- stannite-type Cu2ZnSnS4: r2SCAN vibrational free energy (50 K) 36 meV/atom, vibrational free energy (100 K) 32 meV/atom, vibrational free energy (200 K) 14 meV/atom, vibrational free energy (298 K) -14 meV/atom, vibrational free energy (600 K) -141 meV/atom, vibrational free energy (1000 K) -370 meV/atom
- BaV2F12 (C2): r2SCAN+rVV10 vibrational free energy (50 K) 57 meV/atom, vibrational free energy (100 K) 54 meV/atom, vibrational free energy (200 K) 40 meV/atom, vibrational free energy (298 K) 18 meV/atom, vibrational free energy (600 K) -88 meV/atom, vibrational free energy (1000 K) -285 meV/atom
- PdSeO4 (C2/c): r2SCAN vibrational free energy (50 K) 72 meV/atom, vibrational free energy (100 K) 70 meV/atom, vibrational free energy (200 K) 59 meV/atom, vibrational free energy (298 K) 41 meV/atom, vibrational free energy (600 K) -48 meV/atom, vibrational free energy (1000 K) -221 meV/atom
- SrGaGeH (P3m1): r2SCAN vibrational free energy (50 K) 65 meV/atom, vibrational free energy (100 K) 62 meV/atom, vibrational free energy (200 K) 45 meV/atom, vibrational free energy (298 K) 20 meV/atom, vibrational free energy (600 K) -94 meV/atom, vibrational free energy (1000 K) -299 meV/atom
- CsNaSe (P4/nmm): r2SCAN+rVV10 vibrational free energy (50 K) 18 meV/atom, vibrational free energy (100 K) 10 meV/atom, vibrational free energy (200 K) -20 meV/atom, vibrational free energy (298 K) -61 meV/atom, vibrational free energy (600 K) -234 meV/atom, vibrational free energy (1000 K) -522 meV/atom
- Ca2FeN2 (C2/m): r2SCAN vibrational free energy (50 K) 57 meV/atom, vibrational free energy (100 K) 56 meV/atom, vibrational free energy (200 K) 46 meV/atom, vibrational free energy (298 K) 28 meV/atom, vibrational free energy (600 K) -65 meV/atom, vibrational free energy (1000 K) -244 meV/atom
- Sr6YFe(BO3)6 (R-3): r2SCAN+U vibrational free energy (50 K) 87 meV/atom, vibrational free energy (100 K) 86 meV/atom, vibrational free energy (200 K) 76 meV/atom, vibrational free energy (298 K) 60 meV/atom, vibrational free energy (600 K) -21 meV/atom, vibrational free energy (1000 K) -181 meV/atom
- CdI2-type HfS2: r2SCAN+rVV10 vibrational free energy (50 K) 39 meV/atom, vibrational free energy (100 K) 36 meV/atom, vibrational free energy (200 K) 20 meV/atom, vibrational free energy (298 K) -6 meV/atom, vibrational free energy (600 K) -127 meV/atom, vibrational free energy (1000 K) -346 meV/atom
- 2H-NbSe2: r2SCAN+rVV10 vibrational free energy (50 K) 32 meV/atom, vibrational free energy (100 K) 29 meV/atom, vibrational free energy (200 K) 12 meV/atom, vibrational free energy (298 K) -16 meV/atom, vibrational free energy (600 K) -146 meV/atom, vibrational free energy (1000 K) -376 meV/atom
- Li2ZrN2 (P-3m1): r2SCAN vibrational free energy (50 K) 77 meV/atom, vibrational free energy (100 K) 77 meV/atom, vibrational free energy (200 K) 71 meV/atom, vibrational free energy (298 K) 60 meV/atom, vibrational free energy (600 K) -9 meV/atom, vibrational free energy (1000 K) -154 meV/atom
- CoWO3F2 (Cmcm): r2SCAN+U vibrational free energy (50 K) 64 meV/atom, vibrational free energy (100 K) 62 meV/atom, vibrational free energy (200 K) 51 meV/atom, vibrational free energy (298 K) 32 meV/atom, vibrational free energy (600 K) -64 meV/atom, vibrational free energy (1000 K) -246 meV/atom
- BiZn2ScO6 (R3): r2SCAN vibrational free energy (50 K) 60 meV/atom, vibrational free energy (100 K) 58 meV/atom, vibrational free energy (200 K) 48 meV/atom, vibrational free energy (298 K) 30 meV/atom, vibrational free energy (600 K) -62 meV/atom, vibrational free energy (1000 K) -241 meV/atom